DFT results

Q: What does rev-vdW-DF2 give for AlB5N6 (Amm2) (at 3 GPa)?
A: The length of lattice vector a is 6.198 Å, the b-axis length is 2.584 Å, the lattice parameter c is 13.73 Å, the D_calc is 2.493 g/cm³, the ⟨d_NN⟩ is 1.472 Å and the min. N–1NN distance is 1.374 Å.